intermetallic Rh$_{4}$Ni (space group I4/m), at 10 GPa by DFT-r2SCAN -> density of states within about 0.2 eV of the Fermi level 1.379 states/eV per atom
BaSrSn$_{2}$S$_{4}$ (barium strontium tin sulfide) (space group P2/m), on the lattice of BaSrSn2Se4 by DD-r2SCANH -> calculated smallest direct gap 2.250 eV
Ba$_{2}$TaSnO$_{6}$ (barium tantalum tin oxide) (space group Fm$\bar{3}$m) by r2SCAN+D3(BJ)-ATM -> calculated band gap 0.00 eV
intermetallic Na$_{2}$InBi (space group Cmcm) by DFT-r2SCAN (remark: without LO-TO splitting) -> highest zone-center phonon 172 cm⁻¹
FeAsSiO (space group P4mm) by CHGNet 0.3.0 (machine-learned potential) (remark: not the ground state; doubtful: it relaxed to a cell whose proportions differ from the given one's by over 8%) -> volume 18.9 Å³ per atom
Sr$_{2}$IrRuFe$_{2}$Ge$_{4}$ (space group C222) by DFT-HSE06 -> calculated band gap 0.00 eV
wolframite-type ScTaO$_{4}$ by r2SCAN+D3(BJ) -> calculated smallest direct gap 4.701 eV
Al$_{2}$CO (space group R$\bar{3}$m), +2% biaxial strain in the (11-20) plane by TPSS -> calculated smallest direct gap 0.478 eV
CaZnGe (calcium zinc germanide) (space group P6$_{3}$/mmc) by DFT-HSE06 -> density of states within about 0.2 eV of the Fermi level 0.103 states/eV per atom
intermetallic NbZrW (space group Imma) by DFT-HSE06 -> volume 19.1 Å³ per atom
Pb$_{4}$Hg$_{2}$Se$_{4}$TeS (space group Cm), on the lattice of Cd4Hg2Se4TeS by DFT-PBEsol (remark: without LO-TO splitting) -> highest zone-center phonon 188 cm⁻¹
CTi2 (space group P-3m1) by DFT-HSE06 (remark: doubtful: it includes the strain energy of another functional's geometry) -> formation energy -0.75 eV per atom
TlNO$_{3}$ (space group R3m), on the lattice of KNO3 by HSE12s -> calculated band gap 4.33 eV
InGa$_{2}$AlSb$_{4}$ (indium gallium aluminum antimonide) (space group Amm2) by DFT-HSE06 -> calculated smallest direct gap 0.716 eV
intermetallic LaIrAl$_{3}$ (space group I4mm) by DFT-HSE06 -> calculated band gap 0.00 eV
CdMg$_{3}$STe$_{3}$ (space group R3m) by MS0 -> volume 31.1 Å³ per atom
intermetallic Ta$_{2}$AlCo$_{5}$ (space group C222) by EAM (force field) -> volume 13.0 Å³ per atom
HfZrRu$_{2}$Sb$_{2}$ (hafnium zirconium ruthenium antimonide) (space group P$\bar{4}$m2), +2.4% uniaxial strain along [110], other dimensions held by DFT-r2SCAN -> calculated band gap 0.00 eV
intermetallic Pd$_{2}$In$_{2}$Sn (space group P$\bar{3}$m1) by DFT-HSE06 -> density of states within about 0.2 eV of the Fermi level 0.198 states/eV per atom
In$_{3}$Sb$_{2}$ (indium antimonide) (space group P$\bar{3}$m1) by RPA@r2SCAN -> formation energy -0.02 eV per atom
Be$_{4}$Te$_{3}$O (space group P$\bar{4}$3m) by rMS-RPBEl (remark: doubtful: the gap is so narrow that the bands may be crossed or inverted) -> calculated band gap 0.06 eV
Hg$_{6}$S$_{5}$Te (space group P3m1) by Stillinger-Weber (force field) -> lowest optical phonon at the zone centre (negative if imaginary) 23.63 cm⁻¹
intermetallic WNi$_{3}$ (space group P6$_{3}$/mmc) by EAM (force field) (remark: without LO-TO splitting) -> highest zone-center phonon 299 cm⁻¹
Pb2Cd2S3Te (space group Pm) by MACE-MPA-0 (machine-learned potential) -> lowest optical phonon at the zone centre (negative if imaginary) 26.08 cm⁻¹